{"formula": "CaBi₂O₅", "sg": "#14", "xc": "r2SCAN meta-GGA", "average electron effective mass [m_0]": 2.50}
{"formula": "CaGaI₃", "sg": "#12", "xc": "r²SCAN+rVV10", "atomic volume [A^3/atom]": 39}
{"formula": "C₈H₆Br₄", "sg": "#14", "xc": "r²SCAN+rVV10", "electron m* (∥ b) [m_0]": 1.6, "effective mass of electrons at an angle of 8° to [10−1] [m_0]": 19, "effective mass of electrons at an angle of 10° to [101] [m_0]": 28}
{"formula": "CsAgHfTe₂Se", "sg": "#11", "xc": "r²SCAN+rVV10", "calculated bandgap [eV]": 0.3}